With rev-vdW-DF2, we obtain for the CH3CH2OH* + Cl* → CH3CH2O* + HCl* step on the (0001) surface of Co (remark: this method missed its lab check) a transition-state energy relative to the separately adsorbed reactants of 1.13 eV.